First-principles data

Task: estimate the r2SCAN result for Ta2NbC3 [P-3m1].
Answer: crystal density 12.17 g/cm^3, energy above the convex hull of competing phases 12 meV/atom, atomization energy per atom 8.21 eV per atom and density of states at the Fermi energy 0.30 per eV per atom